[DFT (PBEsol)] KNaSr2Cl6 (R3): static dielectric constant = 5.9
[DFT (PBEsol)] Pd2B (Pnnm), +2.25% biaxial strain in the (001) plane, other dimensions held: density of states within about 0.2 eV of the Fermi level = 0.287 states/eV per atom, energy relative to the unstrained cell = 16.43 meV/atom, mean in-plane stress, positive in tension = 8.798 GPa